[r²SCAN+rVV10//rev-vdW-DF2] bond scission in adsorbed C2H6 to give 2 CH3* on Mo(321) (remark: the same calculation in rev-vdW-DF2 missed its lab check): ETS − EIS, with the adsorbed reactant as initial state = 1.56 eV, TS energy vs. gas-phase reactant = 1.05 eV
[optB88-vdW//rev-vdW-DF2] the reaction HCHO* → CH2* + O* on Cu(111) (remark: the same calculation in rev-vdW-DF2 missed its lab check): ETS − EIS, with the adsorbed reactant as initial state = 1.29 eV, TS energy vs. gas-phase reactant = 0.99 eV